Computed values

| Formula | Symmetry | System | Method | Remark | Result |
|---|---|---|---|---|---|
| bixbyite In2O3 | Ia-3 | Mg on In's site next to a vacancy of O, on the In site with 6 O neighbours at a mean 2.19 Å, net spin 1 μB at charge +2 and 0 μB at charge +1, in a metastable form at charge +1 | HSE06 hybrid DFT | such values missed their lab check | effective phonon energy at charge +2, +2/+1 configuration coordinate 28 meV; reorganisation energy λ for q = +1, starting at the q = +2 equilibrium geometry 1.40 eV; Huang–Rhys factor in charge state +1, starting from the geometry of charge state +2 33; effective phonon energy at charge +1, +2/+1 configuration coordinate 39 meV; PL band width W(0 K) for electron capture by the +2 state 0.58 eV |
| wurtzite GaN | - | (Mn_Ga–S_N) defect complex, charge 0, spin 5/2, about Cs symmetry, nucleus: Ga with 4 N at 1.91 to 1.97 Å, 3.3 Å from the atom with the most spin | DD-PBE0 on HSE06 geometries | - | e²qQ/h for ⁶⁹Ga -12.8 MHz; ∫(ρ↑ − ρ↓) dV over the atom's Voronoi cell 0.009 electrons |